Task: estimate the HSE06 result for C on Si's site in beta-Si3N4 in P63/m (charge -1, spin 1/2, about C1 symmetry, nucleus: Si with 4 N at 1.72 to 1.74 Å, 2.52 Å from the atom with the most spin) (remark: this charge is never the stable one; the isotropic part lacks core polarization).
Answer: eigenvalue of A(²⁹Si) closest to zero -59.0 MHz, ²⁹Si A-tensor principal component of second-largest magnitude -59.3 MHz and silicon-29 hyperfine interaction along the principal axis of strongest coupling -69.6 MHz

Task: estimate the r2SCAN result for an O vacancy with added 2 F near the interface of amorphous SiO2 on amorphous InGaZnO4 (model 2) (1.7 Å into the amorphous SiO2 from interface 1) (remark: one site in one model; not checked against measurements).
Answer: energy released on binding 2 free F atoms at constant charge 0 12.02 eV and total binding energy with respect to 2 isolated F atoms (positive = stable), Fermi level at the a-InGaZnO<sub>4</sub> conduction band edge 12.02 eV